First-principles data

| Crystal | Case | Method | Remark | Nuclear quadrupole coupling constant C_Q of ¹⁷O [MHz] |
|---|---|---|---|---|
| a-In–Ga–Zn–O with cation ratio In:Ga:Zn = 5:1:3 | O atom (bonded to 3 In and 1 Zn; 3.94 Å from the defect) at an O vacancy holding one H (charge +1; as H on metal; the missing O was bonded to 3 In and 1 Zn; nearest metals In at 2.0 Å, In at 2.2 Å, Zn at 2.2 Å, In at 2.7 Å and In at 3.5 Å) | LAK on r²SCAN geometries | such values missed their lab check; a learned potential made the glass | 1.89 |